Calculated properties

crystal & symmetry & theory & reflectance at 450 nm [%] & reflectance at 550 nm [%] & reflectance at 633 nm [%] & reflectance at 650 nm [%] \\
\hline
BaPt5Ga2 & Immm & DFT-r2SCAN & 60 & 59 & 59 & 59 \\
BaAu6Al & P4/mmm & DFT-r2SCAN & 47 & 65 & 71 & 72 \\
LaMg2AuGe & I4mm & DFT-r2SCAN & 55 & 56 & 61 & 61 \\
Hf3Au5 & P4/mmm & DFT-r2SCAN & 47 & 45 & 48 & 49 \\
Cu5Au & Cmmm & DFT-r2SCAN & 55 & 65 & 70 & 71 \\
TaIr2 & C2/m & DFT-r2SCAN & 57 & 56 & 56 & 56 \\
CaAuGa3 & I4mm & DFT-r2SCAN & 55 & 62 & 61 & 59 \\
LaYRu & I4mm & r2SCAN+rVV10 & 50 & 51 & 52 & 52 \\
La12Ni6Ag & Im-3 & DFT-r2SCAN & 52 & 58 & 62 & 63 \\
CaIrPdGa2 & P4/nmm & DFT-r2SCAN & 54 & 60 & 65 & 65 \\
SrY4S6 & Cmcm & DFT-r2SCAN & 13 & 14 & 20 & 20 \\
HfPt5Sb & P4/mmm & DFT-r2SCAN & 67 & 61 & 53 & 53 \\
Cu2Au6Al & C2/m & DFT-r2SCAN & 53 & 62 & 78 & 81 \\
Nb2CS MAX phase & P6_3/mmc & DFT-r2SCAN & 38 & 63 & 68 & 69 \\
La2Rh9B6 & P6/mmm & DFT-r2SCAN & 39 & 45 & 50 & 51 \\
Ca2ZnIn5 & I4/mmm & DFT-r2SCAN & 82 & 84 & 84 & 84 \\
ZnPtRh2O6 & Cmmm & DFT-r2SCAN & 32 & 29 & 22 & 21 \\
NbZnGa2 & I-4m2 & DFT-r2SCAN & 47 & 43 & 44 & 44 \\
SrCu2Zn & R3m & DFT-r2SCAN & 54 & 64 & 72 & 73 \\
Ca3Pd3Al & Cmcm & DFT-r2SCAN & 47 & 50 & 67 & 70 \\
Ti6Rh2N & P2_1/c & DFT-r2SCAN & 46 & 47 & 51 & 51 \\
Sr2Ag4In3 & Cmce & DFT-r2SCAN & 64 & 70 & 73 & 73 \\
L10 TiIr & - & DFT-r2SCAN & 55 & 55 & 54 & 54 \\
Mg2Rh2Ge & P4/mbm & DFT-r2SCAN & 48 & 50 & 52 & 53 \\
BaCa2Zn2Ge2 & R-3m & DFT-r2SCAN & 50 & 46 & 39 & 38 \\
Ca2PtZn3Ge4 & P-4m2 & DFT-r2SCAN & 51 & 50 & 54 & 56 \\
YPt3O6 & Cmmm & DFT-r2SCAN & 32 & 31 & 34 & 33 \\
Ca2Pt2Sb & C2/c & DFT-r2SCAN & 44 & 45 & 45 & 44 \\
Sc8P3NSe4 & R-3m & DFT-r2SCAN & 31 & 29 & 28 & 27 \\
BaNiGa & C2/m & r2SCAN+rVV10 & 43 & 47 & 51 & 52 \\
Pt2AgZn & R-3m & DFT-r2SCAN & 46 & 56 & 61 & 62 \\
BaCuGa2Si & Imm2 & DFT-r2SCAN & 55 & 55 & 49 & 48 \\